Computed values

Crystal, Symmetry, Case, Functional, Remark, Total magnetic moment per atom [μB per atom]
Rb4RuO4, "C2/m, no. 12", "+1.12% shear, axes [100] and [010]", SCAN+rVV10, -, 0.22
VO2, "P63mc, no. 186", -, rVV10, -, 0.33
BaSrFeTaO6, "F-43m, no. 216", -, HSE06 hybrid DFT, not the ground state, 0.50
Gd3RhZn2, "P4/mmm, no. 123", -, PBEsol+U, -, 3.67
D019 WCo3, P63/mmc, +3% biaxial strain in the (10-10) plane, GGA-PBEsol, -, 0.21
CoCu3, "R-3m, no. 166", -, GGA-PBEsol, -, 0.38
CuSiO3, "Pmma, no. 51", "+1% (001) biaxial strain, out-of-plane dimension fixed", r²SCAN+D3(BJ), not the ground state, 0.20
MnCr2Se4, P-1, -, vdW-DF2, -, 0.00